First-principles data

Ba₃Se₇Zr₂ [I4/mmm, #139] was studied in r²SCAN+rVV10, where its nearest neighbours (Zr–Se) equals 2.61 Å and its nearest neighbours (Ba–Se) equals 3.20 Å.
O₉PtV₃ [C2/c, #15] was studied in r2SCAN meta-GGA, where its nearest neighbours (V–O) equals 1.68 Å and its nearest neighbours (Pt–O) equals 1.99 Å.
CsTlI4 [P21/c] was studied in r²SCAN+rVV10, where its nearest neighbours (Tl–I) equals 2.79 Å and its nearest neighbours (Cs–I) equals 3.95 Å.
Ba3GaO5 [I4/mcm] was studied in r2SCAN meta-GGA, where its nearest neighbours (Ga–O) equals 1.85 Å and its nearest neighbours (Ba–O) equals 2.61 Å.
Within r2SCAN meta-GGA, Co₁₀HfY [Pmmm, #47] is found to have a nearest neighbours (Co–Co) of 2.36 Å, a nearest neighbours (Hf–Co) of 2.69 Å and a nearest neighbours (Y–Co) of 2.84 Å.
As₂F₁₂Pd [P-1, #2] was studied in r²SCAN+rVV10, where its nearest neighbours (As–F) equals 1.68 Å and its nearest neighbours (Pd–F) equals 2.00 Å.
MnNa₂S₆Sc₂ [C2/m, #12] was studied in r2SCAN meta-GGA, where its nearest neighbours (Mn–S) equals 2.39 Å, its nearest neighbours (Sc–S) equals 2.57 Å and its nearest neighbours (Na–S) equals 2.83 Å.
CuIrO₅Pb [C2/m, #12] was studied in r²SCAN+U, where its nearest neighbours (Ir–O) equals 1.90 Å, its nearest neighbours (Cu–O) equals 1.92 Å and its nearest neighbours (Pb–O) equals 2.36 Å.